Computed values

Pt10SeS7 [P1] by HSE06 (remark: doubtful: it includes the strain energy of another functional's geometry) → energy of mixing ΔE_mix (reference states: Pt5Se4 and Pt5S4, both in space group P21/c) 3.596 meV/atom
W2MoCo3 [Pmm2], neutral Mo-on-W antisite (next to 9 Co, 1 Mo and 2 W), 36-atom cell, from the pure elements by PET-OMat-S (machine-learned potential) → formation enthalpy 0.01 eV